First-principles data

At the r2SCAN-L level, hexagonal-diamond Ge [P63/mmc] (2H diamond input geometry) shows a total energy with respect to the diamond structure of 12.94 meV atom⁻¹.
At the GFN1-xTB (tight binding) level, lonsdaleite (C) [P63/mmc] (started as lonsdaleite) shows a total energy with respect to the diamond structure of 26.24 meV atom⁻¹.